First-principles data

According to rev-vdW-DF2, solid Ni(C4H11NO)(acac)2 (C4H11NO has SMILES CN(C)CCO) (molecular crystal, space group P-1, 2 formula units per primitive cell) (remark: this method missed its lab check on differences between like compounds; melting and decomposition are ignored; this method overstates metal-organics' vapor pressures, on average over tenfold; this functional's sublimation energies depend on the pseudopotentials) has a log10(p_vap/Pa) at 25 °C of -6.3, a log10(p_vap/Pa) at 125 °C of 0.1, a log10(p_vap/Pa) at 175 °C of 2.3, a log10(p_vap/Pa) at 225 °C of 3.9 and an equilibrium sublimation temperature at p = 1 Torr of 445 K.

At the rev-vdW-DF2 level, solid-phase Ni(C5H5)2 (molecular crystal, space group P21/c, 2 formula units per primitive cell, an ordered model of a disordered crystal) (remark: this method missed its lab check on differences between like compounds; melting and decomposition are ignored; this method overstates metal-organics' vapor pressures, on average over tenfold; this functional's sublimation energies depend on the pseudopotentials) shows a log10(p_vap/Pa) at 0 °C of -0.4, a log10(p_vap/Pa) at 25 °C of 0.8, a log10(p_vap/Pa) at 50 °C of 1.9, a log10(p_vap/Pa) at 100 °C of 3.5 and an equilibrium sublimation temperature at p = 1 Torr of 330 K.

At the PBE0-D4//rev-vdW-DF2 level, solid Si3O3Cl6 (SMILES Cl[Si]1(Cl)O[Si](Cl)(Cl)O[Si](Cl)(Cl)O1) (molecular crystal, space group P-1, 2 formula units per primitive cell) (remark: the same calculation in rev-vdW-DF2 missed its lab check on differences between like compounds; melting and decomposition are ignored) shows a log10(p_vap/Pa) at -25 °C of -2.9, a log10(p_vap/Pa) at 25 °C of 0.2, a log10(p_vap/Pa) at 75 °C of 2.4 and an equilibrium sublimation temperature at p = 1 Torr of 340 K.

At the rev-vdW-DF2 level, solid-phase AsCl3 (molecular crystal, space group P212121, 4 formula units per primitive cell) (remark: this method missed its lab check on differences between like compounds; melting and decomposition are ignored; this functional's sublimation energies depend on the pseudopotentials) shows a log10(p_vap/Pa) at -75 °C of -1.4, a log10(p_vap/Pa) at -25 °C of 1.7, a log10(p_vap/Pa) at 25 °C of 3.7 and an equilibrium sublimation temperature at p = 1 Torr of 258 K.

According to PBE0-D4//rev-vdW-DF2, solid Mo(C8H10)(CO)3 (C8H10 has SMILES Cc1cccc(C)c1) (molecular crystal, space group P21/m, 2 formula units per primitive cell, hypothetical packing copied from the Cr analogue) (remark: the same calculation in rev-vdW-DF2 missed its lab check on differences between like compounds; melting and decomposition are ignored; this method overstates metal-organics' vapor pressures, on average over tenfold) has a log10(p_vap/Pa) at 25 °C of -1.4, a log10(p_vap/Pa) at 75 °C of 1.1, a log10(p_vap/Pa) at 125 °C of 2.9, a log10(p_vap/Pa) at 175 °C of 4.3 and an equilibrium sublimation temperature at p = 1 Torr of 375 K.

At the r2SCAN+rVV10//rev-vdW-DF2 level, solid Sn(StBu)4 (molecular crystal, space group P-421c, 2 formula units per primitive cell) (remark: the same calculation in rev-vdW-DF2 missed its lab check on differences between like compounds; melting and decomposition are ignored) shows a log10(p_vap/Pa) at 25 °C of -5.8, a log10(p_vap/Pa) at 150 °C of 1.1, a log10(p_vap/Pa) at 200 °C of 2.8, a log10(p_vap/Pa) at 250 °C of 4.2 and an equilibrium sublimation temperature at p = 1 Torr of 452 K.

At the r2SCAN+rVV10//rev-vdW-DF2 level, solid Ga(C7H9N)Cl3 (C7H9N has SMILES Cc1cncc(C)c1) (molecular crystal, space group P-1, 2 formula units per primitive cell) (remark: the same calculation in rev-vdW-DF2 missed its lab check on differences between like compounds; melting and decomposition are ignored; a very soft mode may overstate the entropy and pressure) shows a log10(p_vap/Pa) at 25 °C of -4.2, a log10(p_vap/Pa) at 100 °C of 0.0, a log10(p_vap/Pa) at 150 °C of 2.0, a log10(p_vap/Pa) at 200 °C of 3.5 and an equilibrium sublimation temperature at p = 1 Torr of 428 K.

According to r2SCAN-D4//rev-vdW-DF2, solid Si3O2Cl8 (SMILES Cl[Si](Cl)(Cl)O[Si](Cl)(Cl)O[Si](Cl)(Cl)Cl) (molecular crystal, space group Pnma, 4 formula units per primitive cell) (remark: the same calculation in rev-vdW-DF2 missed its lab check on differences between like compounds; melting and decomposition are ignored; a very soft mode may overstate the entropy and pressure) has a log10(p_vap/Pa) at 0 °C of 1.0, a log10(p_vap/Pa) at 25 °C of 2.3, a log10(p_vap/Pa) at 50 °C of 3.4, a log10(p_vap/Pa) at 100 °C of 5.1 and an equilibrium sublimation temperature at p = 1 Torr of 295 K.

At the r2SCAN-D4//rev-vdW-DF2 level, solid Sn(C10H18P2) (C10H18P2 has SMILES CC(C)(C)C1=PC(C(C)(C)C)=P1) (molecular crystal, space group C2/c, 2 formula units per primitive cell) (remark: the same calculation in rev-vdW-DF2 missed its lab check on differences between like compounds; melting and decomposition are ignored; this method overstates metal-organics' vapor pressures, on average over tenfold) shows a log10(p_vap/Pa) at 25 °C of 0.0, a log10(p_vap/Pa) at 75 °C of 2.3, a log10(p_vap/Pa) at 125 °C of 3.9, a log10(p_vap/Pa) at 175 °C of 5.2 and an equilibrium sublimation temperature at p = 1 Torr of 345 K.

At the r2SCAN+rVV10//rev-vdW-DF2 level, solid In(Me)3 (molecular crystal, space group P42/n, 8 formula units per primitive cell) (remark: the same calculation in rev-vdW-DF2 missed its lab check on differences between like compounds; melting and decomposition are ignored; the crystal has an imaginary mode; a very soft mode may overstate the entropy and pressure) shows a log10(p_vap/Pa) at -75 °C of -4.6, a log10(p_vap/Pa) at -25 °C of -0.7, a log10(p_vap/Pa) at 25 °C of 1.8 and an equilibrium sublimation temperature at p = 1 Torr of 305 K.

At the PBE0-D4//rev-vdW-DF2 level, solid Zr(C7H7)(C5H5) (C7H7 has SMILES C1=CC=C[CH-]C=C1) (molecular crystal, space group Pnma, 4 formula units per primitive cell) (remark: the same calculation in rev-vdW-DF2 missed its lab check on differences between like compounds; melting and decomposition are ignored; this method overstates metal-organics' vapor pressures, on average over tenfold; a very soft mode may overstate the entropy and pressure) shows a log10(p_vap/Pa) at 25 °C of 0.1, a log10(p_vap/Pa) at 75 °C of 2.3, a log10(p_vap/Pa) at 125 °C of 3.9, a log10(p_vap/Pa) at 175 °C of 5.1 and an equilibrium sublimation temperature at p = 1 Torr of 344 K.

According to r2SCAN-D4//rev-vdW-DF2, solid Sn(OCH2tBu)2 (molecules joined by long bonds, space group P1, 2 formula units per primitive cell) (remark: the same calculation in rev-vdW-DF2 missed its lab check on differences between like compounds; melting and decomposition are ignored; this method overstates metal-organics' vapor pressures, on average over tenfold; the molecule's bonding changes as it leaves the crystal) has a log10(p_vap/Pa) at 25 °C of -10.3, a log10(p_vap/Pa) at 225 °C of 1.1, a log10(p_vap/Pa) at 275 °C of 2.7, a log10(p_vap/Pa) at 325 °C of 3.9 and an equilibrium sublimation temperature at p = 1 Torr of 529 K.

At the PBE0-D4//rev-vdW-DF2 level, solid Hf2(NMe2)8 (molecular crystal, space group C2/c, 2 formula units per primitive cell) (remark: the same calculation in rev-vdW-DF2 missed its lab check on differences between like compounds; melting and decomposition are ignored; this method overstates metal-organics' vapor pressures, on average over tenfold; a very soft mode may overstate the entropy and pressure) shows a log10(p_vap/Pa) at -50 °C of 2.5, a log10(p_vap/Pa) at 0 °C of 5.8, a log10(p_vap/Pa) at 25 °C of 7.0, a log10(p_vap/Pa) at 50 °C of 8.1 and an equilibrium sublimation temperature at p = 1 Torr of 218 K.

According to r2SCAN+rVV10//rev-vdW-DF2, solid In(C5H10NOS)3 (C5H10NOS has SMILES CCN(CC)C(=O)[S-]) (molecular crystal, space group P-1, 2 formula units per primitive cell) (remark: the same calculation in rev-vdW-DF2 missed its lab check on differences between like compounds; melting and decomposition are ignored; a very soft mode may overstate the entropy and pressure) has a log10(p_vap/Pa) at 25 °C of -11.1, a log10(p_vap/Pa) at 175 °C of -0.2, a log10(p_vap/Pa) at 225 °C of 1.9, a log10(p_vap/Pa) at 275 °C of 3.7 and an equilibrium sublimation temperature at p = 1 Torr of 504 K.

According to PBE0-D4//rev-vdW-DF2, solid B3N3H6 (SMILES B1NBNBN1) (molecular crystal, space group P43212, 4 formula units per primitive cell) (remark: the same calculation in rev-vdW-DF2 missed its lab check on differences between like compounds; melting and decomposition are ignored) has a log10(p_vap/Pa) at -100 °C of -0.3, a log10(p_vap/Pa) at -50 °C of 2.8, a log10(p_vap/Pa) at 0 °C of 4.7, a log10(p_vap/Pa) at 25 °C of 5.5 and an equilibrium sublimation temperature at p = 1 Torr of 210 K.

At the r2SCAN-D4//rev-vdW-DF2 level, solid In(C5H10NOS)(Et)2 (C5H10NOS has SMILES CCN(CC)C(=O)[S-]) (molecules joined by long bonds, space group P21/c, 4 formula units per primitive cell) (remark: the same calculation in rev-vdW-DF2 missed its lab check on differences between like compounds; melting and decomposition are ignored; this method overstates metal-organics' vapor pressures, on average over tenfold) shows a log10(p_vap/Pa) at 25 °C of -1.6, a log10(p_vap/Pa) at 50 °C of 0.0, a log10(p_vap/Pa) at 100 °C of 2.5, a log10(p_vap/Pa) at 150 °C of 4.4 and an equilibrium sublimation temperature at p = 1 Torr of 365 K.

At the PBE0-D4//rev-vdW-DF2 level, solid Mo(C2HF2N)(CO)5 (C2HF2N has SMILES [C-]#[N+]C(F)F) (molecular crystal, space group P-1, 2 formula units per primitive cell, hypothetical packing copied from the Cr analogue) (remark: the same calculation in rev-vdW-DF2 missed its lab check on differences between like compounds; melting and decomposition are ignored; this method overstates metal-organics' vapor pressures, on average over tenfold; a very soft mode may overstate the entropy and pressure) shows a log10(p_vap/Pa) at -75 °C of -2.1, a log10(p_vap/Pa) at -25 °C of 2.2, a log10(p_vap/Pa) at 25 °C of 5.1 and an equilibrium sublimation temperature at p = 1 Torr of 247 K.

At the rev-vdW-DF2 level, solid C3H6Cl6Si3 (SMILES Cl[Si]1(Cl)C[Si](Cl)(Cl)C[Si](Cl)(Cl)C1) (molecular crystal, space group P-1, 2 formula units per primitive cell) (remark: this method missed its lab check on differences between like compounds; melting and decomposition are ignored; this functional's sublimation energies depend on the pseudopotentials) shows a log10(p_vap/Pa) at 25 °C of -2.3, a log10(p_vap/Pa) at 75 °C of 0.3, a log10(p_vap/Pa) at 125 °C of 2.2, a log10(p_vap/Pa) at 175 °C of 3.7 and an equilibrium sublimation temperature at p = 1 Torr of 396 K.

At the PBE0-D4//rev-vdW-DF2 level, solid Ga2(C2H4S2)2(Me)2 (C2H4S2 has SMILES [S-]CC[S-]) (molecular crystal, space group P-1, 1 formula unit per primitive cell) (remark: the same calculation in rev-vdW-DF2 missed its lab check on differences between like compounds; melting and decomposition are ignored; this method overstates metal-organics' vapor pressures, on average over tenfold; a free molecule has an imaginary mode) shows a log10(p_vap/Pa) at 25 °C of -7.1, a log10(p_vap/Pa) at 125 °C of -1.1, a log10(p_vap/Pa) at 175 °C of 0.9, a log10(p_vap/Pa) at 225 °C of 2.5 and an equilibrium sublimation temperature at p = 1 Torr of 486 K.

At the r2SCAN-D4//rev-vdW-DF2 level, bulk crystalline gallium acetylacetonate [Ga(acac)3] (molecular crystal, space group P21/c, 4 formula units per primitive cell, hypothetical packing copied from the Al analogue) (remark: the same calculation in rev-vdW-DF2 missed its lab check on differences between like compounds; melting and decomposition are ignored; this method overstates metal-organics' vapor pressures, on average over tenfold; a very soft mode may overstate the entropy and pressure) shows a log10(p_vap/Pa) at 25 °C of -2.1, a log10(p_vap/Pa) at 75 °C of 1.2, a log10(p_vap/Pa) at 125 °C of 3.6, a log10(p_vap/Pa) at 175 °C of 5.5 and an equilibrium sublimation temperature at p = 1 Torr of 366 K.

According to PBE0-D4//rev-vdW-DF2, solid Ag(C8H23Si3)(C11H20N2) (C8H23Si3 has SMILES CC[Si-]([Si](C)(C)C)[Si](C)(C)C, C11H20N2 has SMILES CC(C)(C)n1[c-][n+](C(C)(C)C)cc1) (molecular crystal, space group P-1, 2 formula units per primitive cell) (remark: the same calculation in rev-vdW-DF2 missed its lab check on differences between like compounds; melting and decomposition are ignored; this method overstates metal-organics' vapor pressures, on average over tenfold; a very soft mode may overstate the entropy and pressure) has a log10(p_vap/Pa) at 25 °C of -3.7, a log10(p_vap/Pa) at 125 °C of 2.2, a log10(p_vap/Pa) at 175 °C of 4.1, a log10(p_vap/Pa) at 225 °C of 5.6 and an equilibrium sublimation temperature at p = 1 Torr of 397 K.

According to PBE0-D4//rev-vdW-DF2, solid Rh(acac)3 (molecular crystal, space group P21/c, 4 formula units per primitive cell, hypothetical packing copied from the Cr analogue) (remark: the same calculation in rev-vdW-DF2 missed its lab check on differences between like compounds; melting and decomposition are ignored; this method overstates metal-organics' vapor pressures, on average over tenfold) has a log10(p_vap/Pa) at 25 °C of -3.5, a log10(p_vap/Pa) at 100 °C of 1.1, a log10(p_vap/Pa) at 150 °C of 3.1, a log10(p_vap/Pa) at 200 °C of 4.8 and an equilibrium sublimation temperature at p = 1 Torr of 397 K.

According to PBE0-D4//rev-vdW-DF2, solid C2H4Cl6Si2 (SMILES Cl[Si](Cl)(Cl)CC[Si](Cl)(Cl)Cl) (molecular crystal, space group P21/c, 2 formula units per primitive cell) (remark: the same calculation in rev-vdW-DF2 missed its lab check on differences between like compounds; melting and decomposition are ignored) has a log10(p_vap/Pa) at 0 °C of -0.4, a log10(p_vap/Pa) at 25 °C of 1.0, a log10(p_vap/Pa) at 50 °C of 2.1, a log10(p_vap/Pa) at 100 °C of 3.9 and an equilibrium sublimation temperature at p = 1 Torr of 323 K.

At the PBE0-D4//rev-vdW-DF2 level, solid ZnCl2 (framework structure, space group P21/c, 12 formula units per primitive cell) (remark: the same calculation in rev-vdW-DF2 missed its lab check on differences between like compounds; melting and decomposition are ignored) shows a log10(p_vap/Pa) at 25 °C of -11.5, a log10(p_vap/Pa) at 250 °C of -0.8, a log10(p_vap/Pa) at 300 °C of 0.4, a log10(p_vap/Pa) at 350 °C of 1.5 and an equilibrium sublimation temperature at p = 1 Torr of 661 K.